First-principles data

We ran PBEsol on a sheet of LuTaS2Se2 (-0.5% biaxial strain in its plane) and found that its mean nearest-neighbor separation is 2.510 Å, its vertical height h between the lowest and highest atoms is 3.071 Å, its shortest Se nearest-neighbour distance is 2.573 Å and its longest Se–neighbour distance in the first coordination sphere is 2.762 Å. When Au3In2Sn in C2/m is calculated with PBE, the density of electronic states g(E) within roughly 0.2 eV on either side of the Fermi level is 0.287 states/eV per atom.